DFT results

PET-OMat-S (machine-learned potential) run on NbTiSi in I4/mmm finished: formation energy = -0.6 eV per atom
BLYP run on Ba2MgSe2Cl2 in I4/mmm finished: formation energy = -2.1 eV per atom
MS1 run on Zr4CN in Cmmm finished: formation energy = -1.0 eV per atom
BEEF-vdW run on Ti2Ir in I4/mmm finished: formation energy = -0.7 eV per atom
r²SCAN run on Os2N in P63/mmc finished: formation energy = 0.7 eV per atom
GGA-PBEsol run on InGa2PAs2 in Cm finished: formation energy = -0.3 eV per atom
HSE06+D3(BJ) run on CuSbS4 in C2/c finished: formation energy = 0.0 eV per atom
LDA run on CaRuIrSi2 in I-4m2 finished: formation energy = -0.9 eV per atom
optB88-vdW run on ScAsO4 in I41/a finished: formation energy = -2.5 eV per atom
HSE run on Al3B2N5 in R3m (remark: doubtful: it includes the strain energy of another functional's geometry) finished: formation energy = -1.1 eV per atom
HSE run on TaRu5Si4 in P4/mmm finished: formation energy = -0.8 eV per atom
HSE run on ScRhZn4 in F-43m finished: formation energy = -0.5 eV per atom
HSE run on Ti3Sn in Cmcm finished: formation energy = -0.3 eV per atom
AM05 run on Zr2Ni4ZnAl in P-3m1 finished: formation energy = -0.5 eV per atom
GGA-PBEsol run on ordered Cs0.75Rb0.25Te in Pm finished: formation energy = -0.9 eV per atom
LDA run on Ti2Pd2LiAg in Amm2 finished: formation energy = -0.3 eV per atom
GGA-PBEsol run on Rb2NbSeBr5 in I4mm finished: formation energy = -1.4 eV per atom
GGA-PBEsol run on CuSc4C2S in P-6m2 finished: formation energy = -0.9 eV per atom
r2SCAN+SOC run on Hf2Zn3Ga in Pmm2 (remark: doubtful: it includes the strain energy of another functional's geometry) finished: formation energy = -0.4 eV per atom
GGA-PBEsol run on NbAgCo3Ni in R3m finished: formation energy = 0.0 eV per atom
LDA run on Zr5Zn in P4/mmm (remark: doubtful: it includes the strain energy of another functional's geometry) finished: formation energy = 0.0 eV per atom
LDA run on ZrTa3Ge2 in I4mm (remark: doubtful: it includes the strain energy of another functional's geometry) finished: formation energy = -0.5 eV per atom
PET-OMAD-S (machine-learned potential) run on ordered Lu2S2Te0.5Se0.5 in C2/m finished: formation energy = -1.7 eV per atom
r2SCAN+D3(BJ) run on ordered Au4Sn0.5Si0.5 in P-42m finished: formation energy = 0.1 eV per atom